Calculations on Tl2LiAlH6 [Fm-3m, No. 225] with PBEsol yield an elastic constant C44 of 26.09 GPa, a median energy of the optical transitions of 4.516 eV, a Poisson's ratio (Hill average) of 0.289, a longitudinal speed of sound in a polycrystal of 3.175 km/s, a transverse speed of sound in a polycrystal of 1.730 km/s and an elastic Debye temperature of 252.8 K.
Calculations on KCoO2 [R-3m, No. 166] with PBEsol yield an elastic constant C44 of 71.26 GPa, a Poisson's ratio (Hill average) of 0.254, a longitudinal speed of sound in a polycrystal of 7.208 km/s, a transverse speed of sound in a polycrystal of 4.142 km/s and an elastic Debye temperature of 618.4 K.
With MACE-MPA-0 (machine-learned potential), we obtain for Rb5AgO2S [P4/mmm] an elastic constant C44 of 6.32 GPa, a Poisson's ratio (Hill average) of 0.311, a longitudinal speed of sound in a polycrystal of 3.345 km/s, a transverse speed of sound in a polycrystal of 1.750 km/s and an elastic Debye temperature of 182.3 K.
With SevenNet-l3i5 (machine-learned potential), we obtain for WCo4Al3 [I4/mmm, No. 139] an elastic constant C44 of 90.27 GPa, a Poisson's ratio (Hill average) of 0.413, a longitudinal speed of sound in a polycrystal of 5.482 km/s, a transverse speed of sound in a polycrystal of 2.112 km/s and an elastic Debye temperature of 307.6 K.
With EAM (force field), we obtain for Co2Ag2Cu3 [R3m, No. 160] an elastic constant C44 of 32.19 GPa, a Poisson's ratio (Hill average) of 0.371, a longitudinal speed of sound in a polycrystal of 4.388 km/s, a transverse speed of sound in a polycrystal of 1.988 km/s and an elastic Debye temperature of 280.4 K.
With PET-OMAD-S (machine-learned potential), we obtain for Sr4N2HCl [R-3m, No. 166] an elastic constant C44 of 32.56 GPa, a Poisson's ratio (Hill average) of 0.215, a longitudinal speed of sound in a polycrystal of 4.879 km/s, a transverse speed of sound in a polycrystal of 2.941 km/s and an elastic Debye temperature of 352.4 K.
Calculations on carbon disulfide [R-3m, No. 166] with rVV10 yield an elastic constant C44 of 1.33 GPa.
With PET-OMAD-S (machine-learned potential), we obtain for Pd3Al [I4/mmm, No. 139] an elastic constant C44 of 84.55 GPa and a Poisson's ratio (Hill average) of 0.382.